Simulation summary

Within ωB97M-V//ωB97X-D3(BJ), gaseous MoH(CO) (name: carbonylhydridomolybdenum) is found to have an Eel(quartet) − Eel(sextet) of 0.20 eV. Within RPBE//PBE0-D3(BJ), the gas-phase reaction Al(CH3CH(CH2)CH3)2Cp → Al(CH3CH(CH2)CH3)(CH3)Cp + CH3CHCH2 (remark: not checked against measurements) is found to have a molar enthalpy of reaction at 298 K of 34.3 kJ/mol. Within rev-vdW-DF2, Al-covered Rh(111) surface (atomic Al adlayer) (1.01 nm² surface supercell) is found to have an electron work function at a surface coverage of 11.9 nm⁻² of 4.60 eV, an average net Bader charge on each adsorbate at 11.9 nm^-2 of 0.98 e, an electron work function at a surface coverage of 13.9 nm⁻² of 4.54 eV, an average net Bader charge on each adsorbate at 13.9 nm^-2 of 0.91 e, an electron work function at a surface coverage of 15.9 nm⁻² of 4.51 eV and an average net Bader charge on each adsorbate at 15.9 nm^-2 of 0.83 e. Within PBE0-D3(BJ)//ωB97X-D3(BJ), the gas-phase dissociative electron attachment e⁻ + V(OiPr)2 → V(OiPr) + OiPr⁻ (remark: not checked against measurements) is found to have a thermochemical reaction threshold ΔE(0 K) of 3.06 eV.